Calculated properties

compound  symmetry  case  functional  remark  result
germanium (100)-(2×1) with a single chlorine on each dimer atom  -  etch step Br(g) → Br (on the site's own Ge), with none of the surface's bonds parted (the first reaction of Br• near the Ge-Ge dimer bond of (*Ge)2(*GeCl)GeCl), 1.28 nm² surface cell  rev-vdW-DF2//r²SCAN+rVV10  r2SCAN+rVV10 missed its lab check on barriers; a barrierless path may exist; another bond may react more easily; its electronic state is in doubt; semilocal DFT tends to lower or remove radicals' barriers; the etchant has already bound at the start; the saddle may be that of another motion  activation energy from the initial state 0.06 eV
amorphous In-Ga-Zn oxide (In:Ga:Zn = 10:1:1)  -  O atom (neighbours In at 2.05 Å (which has 6 O), In at 2.10 Å (5 O), In at 2.10 Å (5 O); 2.07 Å from the defect) at an O vacancy (charge +2; the missing O was bonded to 3 In; nearest metals In at 1.8 Å, In at 2.4 Å, In at 2.5 Å, In at 3.2 Å and In at 3.3 Å)  r²SCAN with half a core hole  such values missed their lab check; a learned potential made the glass  shift in the O K-edge absorption threshold with respect to the same atom without the defect -0.23 eV; O K-edge NEXAFS centroid shift referenced to the same atom without the defect 0.54 eV
o-HfO2 (Pca2_1) anion-codoped with N (1.56% of the anion sites) and H (1.56% of the anion sites)  -  fully relaxed Hf32O62NH supercell  DFT-LDA  -  average low-frequency dielectric constant at constant strain 21.1; εa at fixed strain (static, long axis) 19.1; clamped static relative permittivity along b 22.8; static dielectric constant parallel to the polarization axis c at constant strain 21.3
rutile SnO2  P42/mnm  Pt on Sn's site, charge +1, spin 1/2, about D2h symmetry, nucleus: Sn with 6 O at 2.06 to 2.07 Å, 5.87 Å from the atom with the most spin, mean of 4 alike  PBEsol on HSE06 geometries  -  integrated spin magnetization in the atom's Voronoi volume 0.000 electrons
amorphous SiO2 with 4.1 OH per nm²  -  gain peak (mostly the O-H stretch of hydrogen-bonded OH bonded to Si; the higher in wavenumber of 2 such) in the infrared difference spectrum (after less before, reacting groups only, field normal to the surface, 20 cm-1 line width) of the step O-H* + Si(nPr)(OMe)3 → O-Si(OMe)3* + C3H8, 1.5 nm² cell  r²SCAN+rVV10  such values missed their lab check in r2SCAN+rVV10; one small patch, and a learned potential made the glass; the product may have lower forms  vibrational frequency in the harmonic approximation 3399 1/cm
Al(C2H5)Cl2* → Al(C2H5)Cl* + Cl* on Al/Cu-terminated θ-CuAl2(101)  -  -  r²SCAN+rVV10//rev-vdW-DF2  the same calculation in rev-vdW-DF2 missed its lab check  activation barrier relative to the adsorbed reactant 0.05 eV; transition-state energy relative to the gas-phase reactant -1.67 eV
single Sc atom on S-deficient freestanding monolayer 1T-ZrS2, with a closest pair of S atoms removed from the top and bottom surfaces  -  -  HSE06+rVV10 on r²SCAN+rVV10 geometries  the same calculation in r2SCAN+rVV10 missed its lab check; may not be converged; includes a lasting relaxation of the sheet; the empty opening is metastable; the highest hop lies on one face, not in the crossing  energy at the penetration transition state, referenced to the free atom -3.35 eV; energy at the through-sheet saddle point with respect to an adatom on the defect-free sheet 1.00 eV
wurtzite GaN  P63mc  Li on Ga's site next to Mn on Ga's site, charge -2, Cs symmetry, local vibrational mode: the highest of 8, mostly of atoms other than the defect's Li  DFT (r2SCAN)  may lie within the host's longitudinal optical band  fraction of the mode's kinetic energy on an N atom 2.01 Å from the defect's Li (larger fraction of 2 such atoms) 0.24; kinetic energy distribution (KED) fraction for the more weakly contributing of 2 N atoms located 2.01 Å from the defect Li 0.22; fraction of the mode's kinetic energy on one N atom 2.03 Å from the defect Li atom 0.15; fraction of the mode's kinetic energy on one N atom 2.13 Å from the defect Li atom 0.06
N2O adsorbed on Rh(111) precovered with 1.9 (Cp) per nm²  -  1.57 nm² cell  r²SCAN+rVV10//rev-vdW-DF2  the same calculation in rev-vdW-DF2 missed its lab check on clean surfaces; the slab's lower magnetic state isn't used; the clean surface's cell may differ in width  change in E_ads with respect to the pristine surface (positive = less strongly bound) -0.15 eV
O vacancy near the Al2O3-on-Si(001) interface after Cl addition to the defect  -  0.2 Å deep in a-Al2O3 from interface 1 (top (001) surface of Si)  hybrid DFT (HSE06)  one site in one model; this method missed its lab check  A_iso(29Si) of the atom with the highest spin population, q = 0 -360.1 MHz
prereaction complex for gas-phase formation of Ta(NH2)3I2 and HI from Ta(NH2)2I3 and NH3 by protonolysis  -  singlet state  PBE0-D3(BJ)//ωB97X-D3(BJ)  not checked against measurements  enthalpy minus the summed enthalpies of the isolated reactants, all at 298 K -105.0 kJ mol⁻¹
(111)-oriented bixbyite Y2O3 fluorinated to 3.1 bridging F per nm² and then covered with 2.1 adsorbed HF per nm²  -  removal of one surface atom as H2O(g), 1.94 nm² surface cell  HSE06//r²SCAN+rVV10  not checked against measurements; an upper bound  minimum removal energy over the sites sampled, any ligands coming from the surface 1.40 eV
non-crystalline In-Zn oxide of metal composition In:Zn = 2:1  -  In atom (bonded to 5 O and 1 H; to 6 O without the defect; 2.26 Å from the defect) at an O vacancy holding two H (charge 0; as two H on metals; the missing O was bonded to 4 In; nearest metals In at 2.1 Å, In at 2.3 Å, In at 2.4 Å, In at 2.8 Å and Zn at 3.7 Å)  DFT (r2SCAN)  such values missed their lab check, which had only other elements; a learned potential made the glass  ¹¹⁵In quadrupolar coupling constant C_Q -150 MHz; EFG asymmetry parameter η 0.42
a single Co adatom on Ta(110) with Pt in a quarter of its top layer  -  -  r²SCAN+rVV10  not checked against measurements; a lower route may have been missed; the added element's arrangement is assumed  lowest-barrier direction's hop activation energy 0.835 eV
interstitial Pb in OSG (SiCOH) (a quarter of bridging linkages CH2)  -  charge q = 0, average of all cells  DFT (r2SCAN)  not checked against measurements; the glass is a bond-switching model; a lower path may be missing  effective migration barrier over 10 Å, measured from the lowest site 1.95 eV
cubic SiC  F-43m  P_C at the Si core of the 90° Shockley partial dislocation, Burgers vector 1/6⟨112⟩, line along ⟨110⟩, glide plane (111), core structure: glide set, with the double-period reconstruction, one defect per 12.3 Å of line  DFT (r2SCAN)  -  distance between P and its closest neighboring atom at the core, charge +1 2.18 Å; q_Löwdin(P) at the dislocation core, defect charge q = +1 -0.15 e; distance from the dislocation core center to the most stable site, q = +1 3.1 Å; Voronoi excess volume, before segregation, of its most favourable core site at charge +1 11.9 %
hydroxylated α-Al2O3(0001), with 15.3 bridging OH per nm²  -  adsorbed product of the step O-H* + SbCl3 → O-SbCl2* + HCl, coverage 0.73 per nm²  r²SCAN on r²SCAN+rVV10 geometries  the product may have lower forms  change in vacuum level on adsorption (after minus before) 1.11 eV
the reaction Al(CH3CH(CH2)CH3)(Cp)* → Al(CH3CH(CH2)CH3)* + (Cp)* on Al/Cu-terminated η2-CuAl(001) (axes b < c < a)  -  -  optB88-vdW//rev-vdW-DF2  this method puts whole depositions too far uphill  energy of reaction with all species adsorbed separately -0.48 eV
Mo5Si3-on-Mo5Si3(110) thermal ALD (Si-terminated starting surface, Mo(C6H6)2 pulse, then Si2Cl6 pulse, then H2 pulse)  -  doses: 10 Pa for 2 s then 100 Pa for 10 s then 100 Pa for 10 s, with 5 s purges  a mean-field microkinetic model on r²SCAN+rVV10//rev-vdW-DF2 (worse than guessing on published processes)  this model missed its lab check; the model has no sink for the precursor's carbon, so any that stays limits growth; no growth of Mo5Si3; that may be false, as this functional puts deposition too far uphill; the lack of growth may be false, as a ligand can't leave in the model  net areal density of Mo atoms added per cycle at 400 °C 0.00 atoms/nm²; net areal density of Si atoms added per cycle at 400 °C 0.00 atoms/nm²
rhombohedral LaAlO3  -  Si_i migration, path: the lowest for long-range travel, charge +4  DFT (r2SCAN)  rough, as the host's stress is far from linear; depends on the cell's size; a rival form or path lies close; not checked against measurements  activation volume for migration (positive when the barrier increases with pressure) 5.9 Å^3; ∂Em/∂ε_biax in the (001) plane, tensile strain positive 64 meV/%; smallest signed change in migration barrier per unit tensile strain over all orientations, uniaxial stress along [100] -92 meV/%; highest change in migration barrier per unit tensile strain over all orientations, uniaxial stress along [100] 93 meV/%
NbAl3  I4/mmm  Bi on Nb's site  PBEsol on r²SCAN geometries  not checked against measurements  heat of solution of bismuth (references: bulk Bi and bulk Nb) 5.47 eV
wurtzite Zn0.67Mg0.33O with germanium substituted on 4.17% of cation sites and a compensating cation-vacancy concentration of 4.17% of cation sites  -  zero pressure, one Zn28Mg16Ge2O48 SQS, single-domain state  hybrid DFT (HSE06)  the same calculation in r2SCAN+rVV10 missed its lab check  d33 14.8 pm/V; d31 -6.0 pm/V; d15 -8.5 pm/V; d33,f with in-plane substrate clamping, along c 8.50 pm/V
wurtzite-structured ZnO(10-10) with no adsorbates  -  reaction SiH3(NiPr2) → SiH3* + NiPr2* (dissociative adsorption), 1.34 nm² surface cell  rev-vdW-DF2//r²SCAN+rVV10  r2SCAN+rVV10 missed its lab check on barriers; a barrierless path may exist; a lower path may exist; other bonds change too; the path was followed in a higher electronic state  activation energy referenced to an intermediate 0.54 eV; transition state energy with respect to the isolated reactants -0.60 eV; reverse barrier relative to an intermediate state 0.50 eV; effective energy barrier (largest climb from any state to any later state on the path) 0.54 eV
tetragonal HfSiO4  I41/amd  vanadium replacing Si  DD-RSH-CAM  this method missed its lab check  max. stable charge state q 1 e
ScF3(100), fivefold site  -  reaction Sc* + 3 F* + THF(g) → Sc vacancy + ScF3(THF)(g) at a top Sc atom (originally bonded to 5 F), 1.62 nm² surface cell  HSE06-D3(BJ)//r²SCAN+rVV10  not checked against measurements; includes a rearrangement of the surface; the vacancy's form may be peculiar to r2SCAN+rVV10  overall reaction energy, normalized per atom removed 4.37 eV
β-Si3N4  P63/m  vanadium replacing Si, charge -2, spin 3/2, about Cs symmetry, nucleus: Si with 4 N at 1.66 to 1.75 Å, 3.18 Å from the atom with the most spin, mean of 2 alike  hybrid DFT (HSE06)  the isotropic part lacks core polarization  isotropic hyperfine constant a(²⁹Si) -14.8 MHz; anisotropic part b of the silicon-29 hyperfine interaction (where A∥ = a + 2b) -0.70 MHz
HfO2  Pca21  Y on Hf's site next to Y on Hf's site, charge -1, spin 1/2, about C1 symmetry  PBEsol on HSE06 geometries  this charge is never the stable one; the electron may be partly the host's own  summed spin population Σρ(Hf) -0.03 electrons; summed spin population Σρ(O) 1.03 electrons; summed spin population Σρ(Y) 0.00 electrons
non-crystalline In-Ga oxide of metal composition In:Ga = 1:5  -  Ga atom (bonded to 5 O at 1.90 to 2.14 Å), no defects, quench #4  r²SCAN with semicore states  such values missed their lab check; a learned potential made the glass  ⁷¹Ga NMR quadrupolar coupling parameter C_Q 29.2 MHz
monoclinic ZrO2  -  Ge replacing Zr paired with the O self-interstitial, charge +1, spin 1/2, about C1 symmetry, nucleus: Zr with 8 O at 2.05 to 2.84 Å, 2.84 Å from the atom with the most spin  PBEsol on HSE06 geometries  the isotropic part is numerically unsure by about 3 MHz; the isotropic part lacks core polarization  isotropic ⁹¹Zr HFCC 2.25 MHz
O_i near the o-Hf0.5Zr0.5O2(100)/a-SiO2 interface  -  depth 0.8 Å in amorphous SiO2 measured from interface 2, bonds to 1 O and 1 Si in the +2 charge state and to 1 Hf and 2 Si in the -2 state  hybrid DFT (HSE06)  one site in one model; this method missed its lab check  A_iso(17O) of the atom with the highest spin population, q = -1 -109.1 MHz
Os monomer on bare TaC(100)  -  -  rev-vdW-DF2  the same calculation in r2SCAN+rVV10 missed its lab check on barriers  lowest-barrier direction's hop activation energy 0.371 eV
non-crystalline Ga-Zn oxide of metal composition Ga:Zn = 1:1  -  Ga atom (neighbours O at 1.83, 1.84, 1.85 and 1.86 Å; nearest metal Ga at 2.99 Å; 4.79 Å from the defect) at an O vacancy holding one H (charge 0; as H on metal; the missing O was bonded to 1 Ga and 3 Zn; nearest metals Zn at 1.8 Å, Ga at 1.9 Å, Zn at 1.9 Å, Zn at 2.0 Å and Zn at 3.7 Å)  HSE06 on r²SCAN geometries  not checked against measurements; a learned potential made the glass; it may ionize in a larger cell; this method's Ga and In couplings were 30 to 70% too small in two measured radicals; the isotropic part lacks core polarization; this form is never the stable one in HSE06  isotropic component of the ⁶⁹Ga hyperfine coupling tensor 70.3 MHz; gallium-69 principal hyperfine value of least magnitude 67.8 MHz; principal ⁶⁹Ga HFCC (middle in magnitude) 68.3 MHz; largest-magnitude principal value of the ⁶⁹Ga hyperfine tensor 74.9 MHz